Simulation summary

- AlBN₂ (P3m1), biaxially strained by +2.4% in the (101̄0) plane, cell otherwise fixed: AM05 energy relative to the unstrained cell 18.42 meV/atom, mean in-plane stress, positive in tension 14.08 GPa
- zinc-blende GaAs (F-43m), -3% biaxial strain in the (001) plane: PET-MAD-S 1.6 (machine-learned potential) energy relative to the unstrained cell 14.49 meV/atom, mean in-plane stress, positive in tension -3.467 GPa